Calculated properties

Crystal  Space group  System  Method  Remark  Result
Hf3Ge3N8  R3  -  GGA-PBE  -  elastic constant C11 173.4 GPa; elastic constant C12 114.5 GPa; elastic constant C13 123.9 GPa; elastic constant C33 244.1 GPa; elastic constant C44 40.11 GPa
NaPt3C  P6/mmm  -  SevenNet-0 (machine-learned potential)  -  elastic constant C11 234.0 GPa; elastic constant C12 130.1 GPa; elastic constant C13 135.3 GPa; elastic constant C33 386.5 GPa; elastic constant C44 -12.91 GPa
CsLiI2  P-3m1  -  GGA-PBE  -  elastic constant C11 17.83 GPa; elastic constant C12 7.44 GPa; elastic constant C13 7.84 GPa; elastic constant C33 32.80 GPa; elastic constant C44 7.16 GPa
CaZnNI  R3m  -  GGA-PBE  doubtful: the cell is unstable against strain in DFT  elastic constant C11 109.8 GPa; elastic constant C12 57.35 GPa; elastic constant C13 18.09 GPa; elastic constant C33 76.66 GPa; elastic constant C44 -17.08 GPa
PdZn  Pm-3m  on the lattice of AuZn  PET-MAD-S 1.6 (machine-learned potential)  -  elastic constant C11 74.27 GPa; elastic constant C12 75.44 GPa; elastic constant C44 46.97 GPa
Ag3Au3Sn2  R-3m  -  PET-OMat-S (machine-learned potential)  -  elastic constant C11 92.97 GPa; elastic constant C12 73.56 GPa; elastic constant C13 57.94 GPa; elastic constant C33 104.3 GPa; elastic constant C44 3.19 GPa
Cu2NiBi  Fm-3m  -  GGA-PBEsol  doubtful: the cell is unstable against strain in DFT  elastic constant C11 95.73 GPa; elastic constant C12 128.4 GPa; elastic constant C44 18.70 GPa
Sc2MnSiN4  P-6m2  -  PET-OMat-S (machine-learned potential)  -  elastic constant C11 103.1 GPa; elastic constant C12 216.8 GPa; elastic constant C13 93.92 GPa; elastic constant C33 108.7 GPa; elastic constant C44 102.9 GPa
AuSbO2  P4mm  -  SevenNet-l3i5 (machine-learned potential)  doubtful: the cell is unstable against strain in DFT  elastic constant C11 65.16 GPa; elastic constant C12 76.97 GPa; elastic constant C13 36.12 GPa; elastic constant C33 104.3 GPa; elastic constant C44 -45.45 GPa
MoNbN2  R-3m  -  PET-OMAD-S (machine-learned potential)  doubtful: it relaxed to a cell whose proportions differ from the given one's by over 8%  elastic constant C11 365.4 GPa; elastic constant C12 308.0 GPa; elastic constant C13 270.8 GPa; elastic constant C33 357.4 GPa; elastic constant C44 166.4 GPa
Ti  Im-3m  -  GGA-PBE  doubtful: the cell is unstable against strain in DFT  elastic constant C11 94.44 GPa; elastic constant C12 115.9 GPa; elastic constant C44 41.26 GPa
YAlN2  P3m1  on the lattice of InAlN2  PET-OMat-S (machine-learned potential)  -  elastic constant C11 237.9 GPa; elastic constant C12 126.2 GPa; elastic constant C13 140.8 GPa; elastic constant C33 274.6 GPa; elastic constant C44 -2.37 GPa
RuCo  Pm-3m  -  GGA-PBE  doubtful: the cell is unstable against strain in DFT  elastic constant C11 170.8 GPa; elastic constant C12 280.0 GPa; elastic constant C44 167.1 GPa
Cu2AuAl  Fm-3m  -  EAM (force field)  doubtful: the cell is unstable against strain in DFT  elastic constant C11 79.33 GPa; elastic constant C12 98.96 GPa; elastic constant C44 55.28 GPa
ScRuCd2  Fm-3m  -  SevenNet-0 (machine-learned potential)  -  elastic constant C11 72.02 GPa; elastic constant C12 88.71 GPa; elastic constant C44 29.87 GPa
Sc2TaNbO8  I-4  -  MACE-MPA-0+D3(BJ) (machine-learned potential)  -  elastic constant C11 180.4 GPa; elastic constant C12 291.5 GPa; elastic constant C13 56.64 GPa; elastic constant C33 216.6 GPa; elastic constant C44 -16.83 GPa
ErTaO2S2  R-3m  -  SevenNet-0 (machine-learned potential)  -  elastic constant C11 259.1 GPa; elastic constant C12 203.0 GPa; elastic constant C13 73.66 GPa; elastic constant C33 130.9 GPa; elastic constant C44 -47.20 GPa
LiNbSe3  R3c  -  GGA-PBE  doubtful: the cell is unstable against strain in DFT  elastic constant C11 65.14 GPa; elastic constant C12 26.96 GPa; elastic constant C13 23.87 GPa; elastic constant C33 61.68 GPa; elastic constant C44 -23.94 GPa
MgMnAs2  R3m  -  PET-OMat-S (machine-learned potential)  -  elastic constant C11 66.48 GPa; elastic constant C12 65.57 GPa; elastic constant C13 28.71 GPa; elastic constant C33 44.31 GPa; elastic constant C44 -0.38 GPa
ZnSnO2  P4mm  -  PBE+D3(BJ)  doubtful: the cell is unstable against strain in DFT  elastic constant C11 90.57 GPa; elastic constant C12 83.90 GPa; elastic constant C13 9.72 GPa; elastic constant C33 20.61 GPa; elastic constant C44 -5.15 GPa
Nb3Ga  Pm-3m  -  PET-OMAD-S (machine-learned potential)  doubtful: the cell is unstable against strain in DFT  elastic constant C11 116.9 GPa; elastic constant C12 158.8 GPa; elastic constant C44 79.37 GPa
Pt3Cu3Al2  R-3m  -  EAM (force field)  doubtful: it relaxed to a cell whose proportions differ from the given one's by over 8%  elastic constant C11 150.2 GPa; elastic constant C12 108.6 GPa; elastic constant C13 72.66 GPa; elastic constant C33 180.9 GPa; elastic constant C44 1.24 GPa
body-centered cubic Ru  -  -  r²SCAN  doubtful: the cell is unstable against strain in DFT  elastic constant C11 66.95 GPa; elastic constant C12 429.8 GPa; elastic constant C44 191.4 GPa
Mn2AuGa  P4/mmm  -  MACE-MPA-0 (machine-learned potential)  -  elastic constant C11 80.11 GPa; elastic constant C12 109.2 GPa; elastic constant C13 84.27 GPa; elastic constant C33 127.7 GPa; elastic constant C44 57.00 GPa
Li2TaNbS6  R3  -  SevenNet-0 (machine-learned potential)  -  elastic constant C11 59.80 GPa; elastic constant C12 30.54 GPa; elastic constant C13 28.77 GPa; elastic constant C33 74.57 GPa; elastic constant C44 -1.62 GPa
Y2Se2Te  I-4m2  -  PET-MAD-S 1.6+D3(BJ) (machine-learned potential)  -  elastic constant C11 68.02 GPa; elastic constant C12 32.10 GPa; elastic constant C13 37.35 GPa; elastic constant C33 105.8 GPa; elastic constant C44 -14.25 GPa
Pd4GeSi3  R3  -  PET-OMat-S (machine-learned potential)  -  elastic constant C11 179.2 GPa; elastic constant C12 112.4 GPa; elastic constant C13 113.2 GPa; elastic constant C33 147.6 GPa; elastic constant C44 0.05 GPa
B2 RuTa  -  -  r²SCAN  doubtful: the cell is unstable against strain in DFT  elastic constant C11 117.1 GPa; elastic constant C12 346.2 GPa; elastic constant C44 87.31 GPa
Ni7AuIn4  P-6m2  -  MACE-MPA-0 (machine-learned potential)  -  elastic constant C11 125.3 GPa; elastic constant C12 225.5 GPa; elastic constant C13 50.91 GPa; elastic constant C33 237.8 GPa; elastic constant C44 10.81 GPa
LiVS3  R3c  -  PET-MAD-S 1.6 (machine-learned potential)  -  elastic constant C11 82.37 GPa; elastic constant C12 26.43 GPa; elastic constant C13 24.00 GPa; elastic constant C33 73.24 GPa; elastic constant C44 -5.91 GPa
NaAuCl2  P4/mmm  -  SevenNet-0 (machine-learned potential)  -  elastic constant C11 38.42 GPa; elastic constant C12 29.53 GPa; elastic constant C13 32.17 GPa; elastic constant C33 76.92 GPa; elastic constant C44 6.47 GPa
TiCu  P-6m2  -  MACE-MPA-0 (machine-learned potential)  -  elastic constant C11 128.9 GPa; elastic constant C12 153.9 GPa; elastic constant C13 86.10 GPa; elastic constant C33 188.0 GPa; elastic constant C44 23.05 GPa